Calculated properties

Formula & Symmetry & System & Functional & Result \\
\hline
WVAsP(010) & Pmn21 & 11.4 Å film & PBEsol+DMFT & largest persistent d-electron local moment in the paramagnet 0.236 Bohr magnetons; maximum instantaneous local moment of a d shell 1.893 Bohr magnetons; quasiparticle mass enhancement 1.147 \\
GaFe & R-3m & Au substitutional on Fe (site 1 of 3), 1 in 13 & PBEsol+DMFT & largest persistent d-electron local moment in the paramagnet 1.608 Bohr magnetons; maximum instantaneous local moment of a d shell 2.218 Bohr magnetons \\